{"formula": "InLi2Pt", "sg": "#123", "case": "lattice fixed to that of PtAu2In", "xc": "PBEsol", "basal-plane ρλ [10⁻¹⁶ Ω m²]": 10.55, "ρ × λ parallel to the c axis [10⁻¹⁶ Ω m²]": 12.27}
{"formula": "PdTa", "sg": "#129", "xc": "r2SCAN", "basal-plane ρλ [10⁻¹⁶ Ω m²]": 10.04, "ρ × λ parallel to the c axis [10⁻¹⁶ Ω m²]": 20.60}
{"formula": "Zn2TaHf", "sg": "#123", "xc": "r2SCAN", "basal-plane ρλ [10⁻¹⁶ Ω m²]": 9.060, "ρ × λ parallel to the c axis [10⁻¹⁶ Ω m²]": 23.62}
{"formula": "AlCdPt2", "sg": "#123", "case": "lattice fixed to that of Pt2CdZn", "xc": "PBEsol", "basal-plane ρλ [10⁻¹⁶ Ω m²]": 14.72, "ρ × λ parallel to the c axis [10⁻¹⁶ Ω m²]": 9.907}
{"formula": "Ti3In", "sg": "I4/mmm", "xc": "SOGGA", "basal-plane ρλ [10⁻¹⁶ Ω m²]": 11.06}
{"formula": "rock-salt zirconium mononitride", "case": "uniaxial strain ε = -3% along [111]", "xc": "PBEsol", "basal-plane ρλ [10⁻¹⁶ Ω m²]": 6.765, "ρ × λ parallel to the c axis [10⁻¹⁶ Ω m²]": 6.814, "total energy per atom referenced to zero strain [meV/atom]": 11.18, "uniaxial stress (+ tensile, − compressive) [GPa]": -9.915}
{"formula": "SnCu2Ti", "sg": "#139", "case": "lattice fixed to that of TiPd2Sn", "xc": "PBEsol", "basal-plane ρλ [10⁻¹⁶ Ω m²]": 11.69, "ρ × λ parallel to the c axis [10⁻¹⁶ Ω m²]": 10.99}
{"formula": "RuZnAs", "sg": "#129", "xc": "PBEsol", "basal-plane ρλ [10⁻¹⁶ Ω m²]": 12.46, "ρ × λ parallel to the c axis [10⁻¹⁶ Ω m²]": 16.98, "VRH Poisson's ratio": 0.312, "polycrystalline P-wave velocity [km/s]": 5.134, "v_t (polycrystal) [km/s]": 2.684, "Debye temperature Θ_D from the average sound velocity [K]": 357.7}
{"formula": "W2VZr", "sg": "#123", "xc": "optPBE-vdW", "basal-plane ρλ [10⁻¹⁶ Ω m²]": 4.978, "ρ × λ parallel to the c axis [10⁻¹⁶ Ω m²]": 9.142}
{"formula": "MgCu3", "sg": "I4/mmm", "xc": "r2SCAN", "basal-plane ρλ [10⁻¹⁶ Ω m²]": 7.690, "ρ × λ parallel to the c axis [10⁻¹⁶ Ω m²]": 7.042}
{"formula": "NiZrGe", "sg": "#186", "xc": "PBEsol", "basal-plane ρλ [10⁻¹⁶ Ω m²]": 44.05, "ρ × λ parallel to the c axis [10⁻¹⁶ Ω m²]": 45.52, "VRH Poisson's ratio": 0.258, "polycrystalline P-wave velocity [km/s]": 5.913, "v_t (polycrystal) [km/s]": 3.379, "Debye temperature Θ_D from the average sound velocity [K]": 448.2}
{"formula": "AuCuLaMg", "sg": "#160", "xc": "r2SCAN", "basal-plane ρλ [10⁻¹⁶ Ω m²]": 9.892, "ρ × λ parallel to the c axis [10⁻¹⁶ Ω m²]": 21.20}
{"formula": "CuPd2Sc", "sg": "#123", "xc": "r2SCAN", "basal-plane ρλ [10⁻¹⁶ Ω m²]": 45.70, "ρ × λ parallel to the c axis [10⁻¹⁶ Ω m²]": 34.93}
{"formula": "Au2Pt", "sg": "#139", "xc": "PBEsol", "basal-plane ρλ [10⁻¹⁶ Ω m²]": 7.925, "ρ × λ parallel to the c axis [10⁻¹⁶ Ω m²]": 11.03}
{"formula": "BaPdGa", "sg": "P-6m2", "xc": "r2SCAN", "basal-plane ρλ [10⁻¹⁶ Ω m²]": 14.13, "ρ × λ parallel to the c axis [10⁻¹⁶ Ω m²]": 18.09}
{"formula": "IrRu", "sg": "#129", "case": "lattice fixed to that of RuNi", "xc": "PBEsol", "basal-plane ρλ [10⁻¹⁶ Ω m²]": 3.439, "ρ × λ parallel to the c axis [10⁻¹⁶ Ω m²]": 4.646}